DFT results

- MgCd2Zn5O8 (space group Pm), neutral Cd-on-Zn antisite (site 5 of 5), 32-atom cell, from the pure elements: r2SCAN+D3(BJ) (remark: doubtful: it includes the strain energy of another functional's geometry) defect formation enthalpy ΔH_f 0.94 eV